With harmonic transition-state theory on r²SCAN+rVV10//rev-vdW-DF2, we obtain for the decomposition of surface-bound CH₃CH₂C(O)CHCCCH to surface-bound CH₂CH₂C(O)CHCCCH and hydrogen adatom on Ir(100) (remark: the same calculation in rev-vdW-DF2 missed its lab check on barriers) a decadic logarithm of the forward rate coefficient in s⁻¹ at 200 °C of 10.0, a decadic logarithm of the forward rate coefficient in s⁻¹ at 300 °C of 10.4, a decadic logarithm of the forward rate coefficient in s⁻¹ at 400 °C of 10.7 and a log10 of the site-normalized backward rate constant in s⁻¹ at unit coverages, 300 °C of 5.3.
With harmonic transition-state theory on RPBE//rev-vdW-DF2, we obtain for the loss of one Cl atom from adsorbed RuCl₂(CO)₃ to the Ru(0001) surface, leaving RuCl(CO)₃* and Cl*, at a zinc precoverage of 15.7 atoms per nm² (surface cell area 1.02 nm²) (remark: it may split as it lands; may be too fast, as any rise to the separated fragments isn't counted) a decadic logarithm of the forward rate coefficient in s⁻¹ at 200 °C of 10.1, a decadic logarithm of the forward rate coefficient in s⁻¹ at 300 °C of 10.6 and a decadic logarithm of the forward rate coefficient in s⁻¹ at 400 °C of 11.0.